r²SCAN+rVV10 gives FeB-type TiSi a magnetization M of 0.0 μB per atom.
r²SCAN+rVV10 gives monoclinic Ga1 Rb3 Se3 (C2/m, #12) a magnetization M of 0.0 μB per atom.
r2SCAN meta-GGA gives monoclinic Co3 Ni5 (P2/m, #10) a magnetization M of 1.1 μB per atom.
r2SCAN meta-GGA predicts that orthorhombic C2 Ga1 Hf4 (Cmcm, #63) has a magnetization M of 0.0 μB per atom.
r2SCAN meta-GGA predicts that orthorhombic Ga1 Mg2 N4 P1 (Pmn2₁, #31) has a magnetization M of 0.0 μB per atom.
r2SCAN meta-GGA gives cubic AlF₃ a magnetization M of 0.0 μB per atom.
r2SCAN meta-GGA gives orthorhombic Pd3 Sb1 (Pmmn, #59) a magnetization M of 0.0 μB per atom.
rev-vdW-DF2 gives trigonal SrGe₂ a magnetization M of 0.0 μB per atom.
r2SCAN meta-GGA predicts that CsSr2Nb3O10 (P4/mmm) has a magnetization M of 0.0 μB per atom.
r²SCAN+rVV10 predicts that rhombohedral Ca1 Hf1 N2 (R3̄m, #166) has a magnetization M of 0.0 μB per atom.
r2SCAN meta-GGA predicts that orthorhombic Ca3 Ni2 Sn7 (Cmmm, #65) has a magnetization M of 0.0 μB per atom.
r²SCAN+rVV10 gives orthorhombic Nb2 Pd1 (Fmmm, #69) a magnetization M of 0.0 μB per atom.